Calculated properties

| Crystal | System | Theory | Remark | Height above the topmost non-hydrogen atom of the adsorbate-free surface [Å] |
|---|---|---|---|---|
| F-terminated monoclinic HfO$_{2}$(001) (7.6 bridging F/nm²) | F atom (bonded to Mo; F-Mo 1.83 Å) of intact adsorbed MoF6, surface coverage 0.95 nm⁻² | r2SCAN+rVV10 | one of several forms of this termination; the surface is metastable, as it has a lower form; partly dissociated, with a bond stretched by over 18%; at best metastable, as a reacted form is lower | 2.9 |